Computed values

* MnSrBaTe$_{3}$ in Pnma, #62: r2SCAN+rVV10 Bader partial charge averaged over Ba sites 1.41 e, Bader partial charge averaged over Sr sites 1.51 e, Bader partial charge averaged over Mn sites 0.90 e, Bader partial charge averaged over Te sites -1.27 e
* AlNb$_{4}$GeC$_{2}$ in P-6m2, #187: DFT (r2SCAN) volume per atom 14 A^3/atom
* MgIn2Sn5 in Imm2: DFT (r2SCAN) maximum ρλ over the transport axes 10.3 ×10⁻¹⁶ Ω m²
* Pt$_{2}$Mg in C2/m, #12: DFT (r2SCAN) heat of formation -0.7 eV per atom
* Mg2PtIn in P4/mmm: DFT (r2SCAN) imaginary part of the interband dielectric function at 3 eV 11, imaginary part of the interband dielectric function at 5 eV 3.7
* Cu$_{10}$HfSr in Pmmm, #47: DFT (r2SCAN) real part of the dielectric constant at a wavelength of 633 nm -8.4, ε″(633 nm) 11
* La$_{8}$P$_{3}$OS$_{4}$ in R-3m, #166: r2SCAN+rVV10 ħω_p (intraband, unscreened) 3.56 eV, minimum unscreened plasma energy over polarizations 3.35 eV, position of the lowest plasmon resonance 1.77 eV, width of the transparency window above the plasmon 0.13 eV, solar absorptivity of the opaque material 52 %, luminous transmittance of a 10 nm thick film 80 %
* Nb2Ni9Au in P4/mmm: DFT (r2SCAN) abs. cross section per particle volume (small sphere in water, 400–700 nm) 9.0 μm²/μm³, abs. cross section per particle volume (small sphere in water, 700–1350 nm) 2.5 μm²/μm³
* In$_{2}$FeY$_{6}$ in P-62m, #189: DFT (r2SCAN) distance between the nearest yttrium and iron atoms 2.85 Å, distance between the nearest yttrium and indium atoms 3.28 Å
* Zn$_{6}$Hf$_{2}$Mg in P6/mmm, #191: DFT (r2SCAN) logarithmic derivative of the magnetic moment with respect to volume 2.25, bulk modulus of elasticity 101 GPa
* Ca$_{2}$Ge in Fm-3m, #225: DFT (r2SCAN) CBM effective mass 0.49 m0
* UNb2O6 in C2/m: r2SCAN+U Bader partial charge averaged over U sites 2.70 e, Bader partial charge averaged over Nb sites 2.43 e, Bader partial charge averaged over O sites -1.26 e
* Rh$_{6}$WTi in P-6m2, #187: DFT (r2SCAN) elastic constant C$_{11}$ 488 GPa, elastic constant C$_{12}$ 178 GPa, elastic constant C$_{13}$ 171 GPa, elastic constant C$_{33}$ 537 GPa, elastic constant C$_{44}$ 118 GPa
* SnAg$_{4}$Ba$_{2}$Sb$_{3}$ in P-4m2, #115: r2SCAN+rVV10 imaginary part of the interband dielectric function at 3 eV 14, imaginary part of the interband dielectric function at 5 eV 6.9
* Zn$_{4}$NiTi$_{5}$ in P4/mmm, #123: DFT (r2SCAN) nickel site moment 0.53 Bohr magnetons
* Pt$_{4}$Pd$_{3}$W in I4/mmm, #139: DFT (r2SCAN) intraband plasma frequency 3.94 eV, root-mean-square Fermi velocity 3.84 ×10⁵ m/s, resistivity–mean free path product (ρλ) 13.7 ×10⁻¹⁶ Ω m², smallest principal plasma frequency 3.63 eV, ω$_{p}$,max 4.09 eV, resistivity–mean free path product along the best axis 13.0 ×10⁻¹⁶ Ω m²